rock-salt NbC [Fm-3m], Si substituting for C, 25% Si by PW91 => mean density of states in a window of roughly ±0.4 eV centred on E_F 0.456 states/eV per atom
monoclinic Ge1 Pd1 Pt1 Si1 [Pm], Ga_Ge (site 2 of 2), 25% Ga substitution by GGA-PBE => mean density of states in a window of roughly ±0.4 eV centred on E_F 0.262 states/eV per atom
orthorhombic F1 Ta2 [Fmmm], Fᵢ×, supercell of 36 atoms by GGA-PBE => mean density of states in a window of roughly ±0.4 eV centred on E_F 0.627 states/eV per atom
hexagonal N4 Nb3 V1 [P-6m2] by DFT-LDA => mean density of states in a window of roughly ±0.4 eV centred on E_F 0.296 states/eV per atom
orthorhombic copper gallium disulfide [Pmn2₁], Ge_Ga, 25% Ge substitution by r²SCAN (remark: doubtful) => mean density of states in a window of roughly ±0.4 eV centred on E_F 0.213 states/eV per atom
cubic C3 Ge1 Si4 [P-43m], Siᵢ×, supercell of 64 atoms by AM05 => mean density of states in a window of roughly ±0.4 eV centred on E_F 0.089 states/eV per atom
cubic Cu4 Sc1 Y3 [Im-3m], Sr_Sc, sublattice concentration 1/4 by RPBE => mean density of states in a window of roughly ±0.4 eV centred on E_F 0.752 states/eV per atom
rhombohedral C1 N1 Zr3 [R-3] by GGA-PBE => mean density of states in a window of roughly ±0.4 eV centred on E_F 0.607 states/eV per atom
TaNb3S4Se4 [P3m1], N substituting for S (site 1 of 4), 25% N by optB88-vdW => mean density of states in a window of roughly ±0.4 eV centred on E_F 0.568 states/eV per atom
VSi5C6 [P-4m2], Sb substituting for Si (site 3 of 3), 20% Sb by LAK => mean density of states in a window of roughly ±0.4 eV centred on E_F 0.304 states/eV per atom
trigonal Al5 Cu2 Ni2 Pt1 [P3m1], V_Al× (next to 6 Al, 1 Cu and 4 Ni), supercell of 30 atoms by r²SCAN => mean density of states in a window of roughly ±0.4 eV centred on E_F 0.373 states/eV per atom
rhombohedral Co1 Ni1 O2 [R-3m], Sb_Ni, sublattice concentration 1/7 by GGA-PBE => mean density of states in a window of roughly ±0.4 eV centred on E_F 0.624 states/eV per atom, spin polarization around the Fermi energy -68.89 %, net magnetic moment of the simulation cell (spin only) 8.002 μ_B, max. atomic spin moment m_s 2.314 μ_B
orthorhombic C1 N1 Nb2 [Imm2], N_C×, supercell of 32 atoms by r²SCAN => mean density of states in a window of roughly ±0.4 eV centred on E_F 0.462 states/eV per atom
hexagonal Al1 C2 Ta1 Ti2 [P6₃mc], Nb_Ta, 25% Nb substitution by GGA-PBEsol => mean density of states in a window of roughly ±0.4 eV centred on E_F 0.327 states/eV per atom
Fe [Fm-3m] by vdW-DF-cx (remark: doubtful) => mean density of states in a window of roughly ±0.4 eV centred on E_F 1.617 states/eV per atom
monoclinic Be12 Ti1 [C2/m], V_Be× (12-fold site), supercell of 26 atoms by r²SCAN+rVV10 => mean density of states in a window of roughly ±0.4 eV centred on E_F 0.209 states/eV per atom